Calculated properties

Q: What does PBEsol on r²SCAN geometries give for the model's 26 W atoms bonded to 14 W in the electrode in a stack of W(001)/o-Hf₀.₅Zr₀.₅O₂/W(001) heterostructure with excess O at an areal density of 6.0 nm⁻² (remark: atoms' shifts narrowly missed their lab check; one small model of the interface; the stack has a lower, rebuilt form)?
A: The mean initial-state W 4f binding-energy shift (relative to the mean line inside the electrode) is 0.00 eV, the lowest initial-state W 4f binding-energy shift (relative to the mean line inside the electrode) is -0.05 eV and the highest initial-state W 4f binding-energy shift (relative to the mean line inside the electrode) is 0.05 eV.

Q: What does PBEsol on r²SCAN geometries give for the model's 7 W atoms bonded to eight W and two O in the electrode in a stack of m-HfO₂(010) between two W(110) contacts (5.6 extra O/nm²) (remark: atoms' shifts narrowly missed their lab check; one small model of the interface)?
A: The mean initial-state W 4f binding-energy shift (relative to the mean line inside the electrode) is 0.34 eV, the lowest initial-state W 4f binding-energy shift (relative to the mean line inside the electrode) is 0.10 eV and the highest initial-state W 4f binding-energy shift (relative to the mean line inside the electrode) is 0.62 eV.